Calculated properties

According to HSE06 fit to orders, Tl₃MnO₄ (P6₃) (transition: Curie) has a MFA Curie temperature from a fit to magnetic orderings calculated with HSE06 of 3 K and a paramagnetic Curie temperature θp by energy-mapping analysis with HSE06 of 3 K.